Simulation summary

Calculations on CO adsorbed on bare Re(0001) (coverage 0.95 per nm², intact) with RPBE yield a shortest interfacial C-Re bond, adsorbate C to substrate Re of 2.18 Å.